When the (010) surface of Ge3Si [Imm2] (6.5 Å film, hydrogen-capped) is calculated with HSE06@PBE, the electron affinity is 3.31 eV.
When the (11-20) surface plane of CdCaAsCl [P-6m2] (film thickness 9.3 Å) is calculated with PBE, the electron affinity is 3.00 eV.
When the (110) surface plane of HfPtS2Se2 [Imm2] (film thickness 15.8 Å) is calculated with PBE, the electron affinity is 5.32 eV.
When the (010) surface of ScCu2AlO4 [C2/m] (7.6 Å film) is calculated with LDA, the electron affinity is 2.72 eV.
When the (0001) surface plane of low quartz (silica) (film thickness 7.3 Å) is calculated with PBE, the electron affinity is 4.42 eV. Experiment gives SiO2 (amorphous) an electron affinity of 0.9 eV (298 K).
When a 2D form of GeSb2Se2Te2 [R3m] (thickness of 2 layers) is calculated with rev-vdW-DF2 (remark: doubtful), the electron affinity is 5.73 eV.
When the (11-20) surface plane of ordered Cd0.5Mg0.5Te [P3m1] (film thickness 9.1 Å) is calculated with HSE06@PBE, the electron affinity is 3.27 eV.
When the (11-20) surface of SnSi3 [R3m] (10.2 Å film, hydrogen-capped) is calculated with PBE, the electron affinity is 3.59 eV.
When a 2D form of berndtite (tin disulfide) [P-3m1] (thickness of 2 layers) is calculated with r²SCAN+D3(BJ), the electron affinity is 5.14 eV. In the lab, SnS2 (P-3m1) shows an electron affinity of 4.2 eV.
We ran HSE06 on the (11-20) surface plane of GaAl2Sb3 [P3m1] (film thickness 4.4 Å) and found that its electron affinity is 3.53 eV.
When the (100) surface of BaZrO3 [I4/mcm] (11.9 Å film) is calculated with PBEsol, the electron affinity is 2.47 eV.
We ran LDA on a 2D form of MgCl2 (magnesium chloride) [Pmma] (thickness of 2 layers) and found that its electron affinity is 3.69 eV.